Computed values

| Formula | Space group | System | Method | Remark | Ionization energy [eV] |
|---|---|---|---|---|---|
| (0001) Cl9Cs3Nb2 surface | No. 194 | top layer Cs, then 3 Cl, from the bulk band edges | r2SCAN+rVV10 | - | 4.23 |
| (010) LaMg2N4Nb surface | No. 31 | top layer Mg2N2, then N, from the bulk band edges | r²SCAN | - | 4.86 |
| (100) F6GeSn surface | No. 225 | top layer F, then SnGeF4, from the bulk band edges | r²SCAN | - | 8.09 |
| MgCdO2 | R-3m | (10-17) surface, ending in half a plane of O over Mg, from the bulk band edges | r²SCAN | - | 5.84 |
| (210) barite-type plumbous sulfate surface | - | top layer O, then O and PbSO2, from the bulk band edges | r²SCAN | - | 7.79 |
| CuAlSe2 (copper aluminum selenide) | No. 84 | (101) facet, top layer Se, then AlSe, from the bulk band edges | r2SCAN+rVV10 | - | 5.87 |
| Hg3BeS4 | I-42m | (110) surface, ending in S over 2 Hg, from the bulk band edges | HSE | - | 6.41 |
| (0001) corundum-type Mg4O9Ta2 surface | - | top layer Mg, then 3 O, from the bulk band edges | HSE | - | 6.49 |
| La3AlCrS7 | P21 | (001) surface, ending in S over S and La, from the bulk band edges | r²SCAN | - | 4.63 |
| Ba7In2Se6F8 | C2/m | (001) surface, ending in half a plane of BaF2 over Ba, from the bulk band edges | HSE | - | 4.68 |
| (001) C13H11CdCl2NO5 surface | No. 4 | top layer H, then H and CN, from the bulk band edges | r2SCAN+rVV10 | - | 6.52 |
| (110) O8Ti3Zn2 surface | No. 12 | top layer O, then O and Zn, from the bulk band edges | HSE | - | 7.65 |
| (001) Bi2Pt4Sb2Ti3 surface | No. 121 | top layer half a plane of Pt, then TiBi2, from the bulk band edges | r²SCAN | - | 4.66 |
| (-111) fibrous red elemental phosphorus surface | No. 2 | top layer 12 P, then P, from the bulk band edges | r2SCAN+rVV10 | - | 5.73 |
| MgTa2S4 | Imm2 | (010) surface, ending in half a plane of Mg over 2 S, from the bulk band edges | r²SCAN | - | 3.94 |
| (001) Be2GeP4Sn surface | No. 82 | top layer half a plane of P, then BeGe, from the bulk band edges | r²SCAN | - | 5.65 |
| RbK2TbV2O8 | P-3m1 | (01-11) surface, ending in half a plane of Rb over KO, from the bulk band edges | r²SCAN | 4f levels left out | 5.23 |
| (21-30) B4 magnesium selenide surface | - | top layer MgSe, then MgSe, from the bulk band edges | HSE | - | 6.89 |
| (001) chalcopyrite As2BeSn surface | - | top layer half a plane of As, then BeSn, from the bulk band edges | r²SCAN | - | 5.21 |
| (310) AlCr4NiS8 surface | No. 216 | top layer NiCrS2 (out of NiAlCr2S4), then half a plane of Cr2S4, AlCrS2 (out of NiAlCr2S4) and Cr2S4, from the bulk band edges | HSE | - | 5.79 |
| (001) MnO6Se2Sr surface | No. 14 | top layer MnSeO, then half a plane of O, half a plane of O and O, from the bulk band edges | HSE | - | 5.94 |
| (010) Ag2S3Si surface | No. 9 | top layer S, then SiS, from the bulk band edges | HSE | - | 6.22 |
| (114) CdSe4Zn3 surface | No. 115 | top layer CdSe4Zn3, then CdSe4Zn3, from the bulk band edges | HSE | - | 6.24 |
| (0001) CsGdS2 surface | No. 166 | top layer half a plane of Cs, then S, from the bulk band edges | r2SCAN+rVV10 | - | 1.98 |